Task: estimate the r²SCAN result for Mo₂MnAl₂B₂ (Cmmm).
Answer: net magnetization 0.0 μ_B/atom

Task: estimate the r²SCAN result for W₃Be₄B₄ (Immm).
Answer: net magnetization 0.0 μ_B/atom

Q: What does r2SCAN+U give for Mn3VO4 (Cmmm)?
A: The net magnetization is 0.0 μ_B/atom.

Q: What does r2SCANh give for Ba₂Co₂O₅ (P2₁)?
A: The net magnetization is 0.0 μ_B/atom.